Crystal; Symmetry; Method; Interband contribution to ε2 at 0.5 eV; Interband contribution to ε2 at 0.75 eV; Interband contribution to ε2 at 1 eV; Interband contribution to ε2 at 1.25 eV; Interband contribution to ε2 at 1.5 eV; Interband contribution to ε2 at 2 eV
Mg4As3; I-43d; r2SCAN meta-GGA; 37; 21; 15; 5.9; 4.8; 2.4